First-principles data

Calculations on WCr2PtC (P4/mmm) (+1% biaxial strain in the (001) plane) with AM05 yield a calculated band gap of 0.00 eV. Calculations on ordered AlP0.5As0.5 (P-4m2, #115) (using the Ga2PAs cell parameters) with PBE0@PBE yield a calculated band gap of 2.75 eV.